Computed values

HSE06 with r2SCAN's spin-orbit shift predicts that CH on In2Se3-tet has a computed band gap Eg of the bottom layer of 1.50 eV and a computed band gap Eg of the top layer of 4.32 eV.
HSE06 with r2SCAN's spin-orbit shift predicts that ZnPS3 on MoSe2 has a computed band gap Eg of the bottom layer of 1.79 eV and a computed band gap Eg of the top layer of 3.43 eV.
HSE06 with r2SCAN's spin-orbit shift gives a gallium selenide/tellurium dioxide van der Waals heterostructure a computed band gap Eg of the bottom layer of 3.67 eV and a computed band gap Eg of the top layer of 2.98 eV.
HSE06 with r2SCAN's spin-orbit shift predicts that a WSi2N4/PtSTe van der Waals heterostructure has a computed band gap Eg of the bottom layer of 1.23 eV and a computed band gap Eg of the top layer of 2.73 eV.
HSE06 with r2SCAN's spin-orbit shift predicts that a SrFI/WSTe van der Waals heterostructure has a computed band gap Eg of the bottom layer of 1.65 eV and a computed band gap Eg of the top layer of 5.42 eV.
HSE06 with r2SCAN's spin-orbit shift gives a PbFI/palladium diselenide van der Waals heterostructure a computed band gap Eg of the bottom layer of 2.25 eV and a computed band gap Eg of the top layer of 2.77 eV.
HSE06 with r2SCAN's spin-orbit shift predicts that a ZrSeS/WSTe van der Waals heterostructure (remark: unreliable, as it has next to no gap) has a computed band gap Eg of the bottom layer of 1.65 eV and a computed band gap Eg of the top layer of 1.38 eV.
HSE06 with r2SCAN's spin-orbit shift predicts that BiBrTe on CdPSe3 has a computed band gap Eg of the bottom layer of 2.37 eV and a computed band gap Eg of the top layer of 1.41 eV.